[r2SCAN] Σ3 (112)[1-10] symmetric tilt CSL boundary in CsCl-type IrAl with Ir substituted by Ta, one solute atom per 0.88 nm² (remark: not checked against measurements): free-surface minus interface segregation energy per solute atom (Rice-Wang, negative = embrittling), with the most stable site on either fracture surface = -0.55 eV, change in work of separation per unit area (solute at its most stable site on either fracture surface) = -0.10 J m⁻², segregation energy at the free surface for the solute in its preferred site on either fracture surface, zero at a substitutional site in bulk IrAl (negative = segregates) = -1.62 eV
[optB88-vdW on rev-vdW-DF2 geometries] adsorbate-free W(110) surface, ordered monolayer of the carboxylic acid C12H25NO2 (R-COOH → RCOO* + ½ H2, R = 11-aminoundecyl), 4.72 molecules per nm², 1 per cell (remark: not checked against measurements; noisy by about 0.05 eV): work function of the surface without the monolayer = 5.07 eV
[r2SCAN] F-43m InSb host with tin incorporated at 1.56% of the indium lattice positions (2.3×10²⁰ cm⁻³), periodic array of neutral dopants, at the undoped r2SCAN+rVV10 lattice, no spin-orbit coupling (remark: not checked against measurements): change in VBM energy due to doping, with the host atom cores as reference = -0.019 eV, band-unfolding weight of the VBM state = 100 %, percentage contribution of tin to the valence band maximum (VBM) = 0.2 %, shift of the conduction band minimum on doping, referenced to the host atomic cores = -0.060 eV, unfolded weight at the conduction band edge Ec = 96 %, Sn-projected weight of the conduction-band edge = 1.8 %
[PBEsol on HSE06 geometries] α-Al2O3 in R-3c, O-site N next to O-site F (N_O–F_O), charge +1, spin 1/2, about C1 symmetry, nucleus: Al with 5 O at 1.87 to 1.99 Å and 1 N at 1.93 Å, 1.93 Å from the atom with the most spin: ²⁷Al CQ = -3.66 MHz, atomic spin population (Voronoi partitioning) = 0.005 electrons
[rev-vdW-DF2//r2SCAN+rVV10] initially bare rutile GeO2(110), after replacing 5.6 O per nm² by 2 F each, 1.07 nm² cell (remark: sensitive to the slab's thickness): ΔE_vac vs. the unmodified surface (referenced to the potential deep in the slab) = 1.32 eV
[r2SCAN on HSE06 geometries] monoclinic ZrO2, Zr-site Ir (Ir_Zr), charge +3, spin 2, about C1 symmetry, nucleus: Zr with 7 O at 2.04 to 2.26 Å, 3.23 Å from the atom with the most spin (remark: not checked against measurements): ⁹¹Zr nuclear quadrupole coupling constant (NQCC) = 23.7 MHz
[harmonic transition-state theory on optB88-vdW//rev-vdW-DF2] Ni(CH2CHCH2)2* dissociation into Ni(CH2CHCH2)(CH2CHCH)* and H* on Si-terminated NiSi2(111) with 7.8 preadsorbed Cl atoms per nm², 1.15 nm² cell (remark: the same calculation in rev-vdW-DF2 missed its lab check on clean surfaces' barriers; the surface itself rearranges; the layer rearranges into a higher form than its reference, and a lower one may exist; may be too fast, as any rise to the separated fragments isn't counted): log10 of the reactive sticking coefficient at 300 °C, neglecting site blocking by the layer = -16.4
[r2SCAN-D4/SMD//B3LYP-D4] aqueous WO2(OH)-OWO2OH + H3PO4 reaction (W–O cleavage, WO3 cluster model), 1 further explicit water, etchant at 1 mol/L, a path on which the metal first binds the new group (remark: this method missed its lab check; includes the metal's uptake of water; the metal may hold too few waters; forms with a further bridge, which can be much lower, were left out): G_rel of the product complex (25 °C, reference: infinitely separated reactants) = -8.8 kJ mol⁻¹
[HSE06 ΔSCF] SiO2 on Si0.75Ge0.25(001) biaxially strained to the Si lattice constant, O atom (bonded to 2 Si at 1.62 to 1.65 Å with an angle of 132°; 3.1 Å from the defect's centre; 1.5 Å into the amorphous SiO2 from the interface) at a Si dangling bond (backed by two Si and one Ge, a centre of the Pb family) (charge 0; spin moment 1 μB; 0.9 Å into the Si0.75Ge0.25 from the interface) in a stack (remark: atoms' shifts narrowly missed their lab check; one small model of the interface; the alloy is an ordered stand-in; the mean of any spin-split line): ΔEB(O 1s) relative to the same atom in the defect-free system = -0.02 eV
[r2SCAN on HSE06 geometries] wurtzite AlN, Al monovacancy next to Al-site Y (V_Al–Y_Al), charge -2, spin 1/2, about Cs symmetry, nucleus: Al with 4 N at 1.86 to 1.92 Å, 1.86 Å from the atom with the most spin, mean of 2 alike (remark: the isotropic part lacks core polarization): ²⁷Al isotropic hyperfine coupling constant = -28.4 MHz, b(²⁷Al) = (A∥ − A_iso)/2 = 0.65 MHz
[PBEsol] saturated GaAs(110) with one Ga–OH bond per topmost Ga and one As–H bond per topmost As, band of the Mo-O stretch of O bonded to Ga and Mo (mixed with the Ga-O stretch of O bonded to Ga and Mo; one mode per cell) at the reacting site after the step O-H* + MoO2Cl2 → O-MoO2Cl* + HCl, 1.4 nm² cell (remark: not checked against measurements; the product may have lower forms): IR band intensity per simulation cell (electric field along the surface normal) = 22 km/mol
[r2SCAN+rVV10] CH4 on the SrO-terminated, hydroxylated tetragonal SrTiO3(001) surface (3.3 nm⁻² OH bridging two Sr atoms, 3.3 nm⁻² lattice OH), coverage 0.83 per nm², intact (remark: the real surface's reconstruction is left out; the surface is metastable, as it has a lower form): minimum nonbonded C(ads)···Sr(surf) distance = 3.42 Å, maximum adsorption-induced C–H bond length change = 0.006 Å
[B2GP-PLYP-D3(BJ)//ωB97X-D3(BJ)] the gas-phase dissociative electron attachment e⁻ + LaCp2(SH) → LaCp2⁻ + SH (remark: not checked against measurements; a ground state's spin is unsure): thermodynamic energy threshold E_thr at 0 K = 3.67 eV
[DD-PBE0 on r2SCAN geometries] interstitial Co in amorphous SrTiO3, charge 0, mean over cells' lowest sites (remark: not checked against measurements; a learned potential made the glass): solution energy referenced to the isolated Co atom = -1.35 eV
[LAK on r2SCAN geometries] InGaZnO4:Sb (R3m) at a doping concentration of 4.9×10²⁰ cm⁻³ (4% of Zn replaced), crystal with Ga and Zn in separate layers, periodic array of neutral dopants, at the undoped r2SCAN lattice, site symmetry m, no spin-orbit coupling (remark: not checked against measurements; one dopant per cell can't show mixed charge states): free-electron count per dopant = 1
[rev-vdW-DF2] AlH(CH3)2* → Al(CH3)2* + H* step on a NiAl(110) slab with Al/Ni termination and 1.2 iPr-amd per nm² already adsorbed, 1.64 nm² cell, iPr-amd: N,N'-diisopropylacetamidinate (remark: this method puts whole depositions too far uphill): reaction energy for separately adsorbed reactants and products = -0.16 eV
[RPBE on rescaled r2SCAN geometries] Al3Ni2 in P-3m1, unsupported (10-10) film with a thickness of 0.76 nm, made, 7 atomic layers, both faces Al-terminated (remark: this method missed its lab check on elements' work functions): work function Φ = 3.94 eV
[r2SCAN] beta-Ga2O3, O-site P (P_O), on the O site with 3 Ga neighbours at a mean 1.91 Å, net spin 0 μB at charge +1 and 1 μB at charge 0, in a metastable form at charge +1 (remark: one charge is never the lowest (negative U); this method missed its lab check): E(+1/0) - E_VBM = 2.10 eV, donor ionization energy (+1/0) = 0.92 eV
[harmonic transition-state theory on optB88-vdW//rev-vdW-DF2] the reaction MoOCl4* → MoCl4* + O* on Mo(321) precovered with 7.2 Cl per nm², 1.11 nm² cell (remark: the same calculation in rev-vdW-DF2 missed its lab check on clean surfaces' barriers; an adsorbed state may be short-lived; it may split as it lands; the layer rearranges into a higher form than its reference, and a lower one may exist; further bonds break past the saddle): log10 of the forward rate constant in s⁻¹ at 200 °C = 12.1, log10 of the forward rate constant in s⁻¹ at 300 °C = 12.2, log10 of the forward rate constant in s⁻¹ at 400 °C = 12.3
[HSE06 on r2SCAN+rVV10 geometries] Pca2₁ Hf0.75Zr0.25O2 with 3.12% Si on the cation sites, stress-free, one quasi-random Hf23Zr8SiO64 cell, uniform polarization reversal through the tetragonal structure (remark: the tetragonal structure is distorted): computed band-gap energy (at the transition state) = 5.75 eV
[DD-PBE0 on r2SCAN geometries] an extra Sn atom in amorphous SiBCN with 8% H, mean over cells' lowest sites (remark: not checked against measurements; the glass is a bond-switching model; the guest binds to a flaw of the glass in some cells; a charge between them is left out, as it didn't stay on the guest): E(+4/+2) - E_VBM = 0.53 eV, E(+2/0) - E_VBM = 1.56 eV
[r2SCAN] (C_O + H) near the a-SiO2/a-InGaZnO4 interface (model 2), 1.7 Å into the amorphous SiO2 from interface 1 (remark: one site in one model; includes a wider rearrangement of the stack; an unsure charge correction; not checked against measurements): energy to release H to an interstitial site 5.0 Å into amorphous SiO2, Fermi level at mid-gap of amorphous InGaZnO4 = 0.21 eV
[r2SCAN] cubic Y2O3 in Ia-3, Y-site Ni (Ni_Y), on the Y site with 6 O neighbours at a mean 2.28 Å, net spin 1 μB at charge -2 and 0 μB at charge -3, in a metastable form at charge -3 (remark: it has rearranged away from the named sites; the host itself traps this carrier about as well; this method missed its lab check): E(-2/-3) - E_VBM = 4.52 eV, E_CBM - E(-2/-3) = 0.15 eV
[HSE06] c-Si, substitutional Te dopant next to a substitutional Sn dopant (Te_Si–Sn_Si), in its lowest form at each charge: minimum eigenvalue of the elastic dipole tensor P(q = +2), electron chemical potential at the VBM (positive for a defect that expands the host) = 14.1 eV, P2 (principal elastic dipole components ordered P1 ≤ P2 ≤ P3, positive = expansive), q = +2, EF = E_VBM = 15.6 eV, largest eigenvalue of the defect force-dipole tensor at charge +2, with the Fermi level at the valence band edge (positive when the defect expands the lattice) = 15.6 eV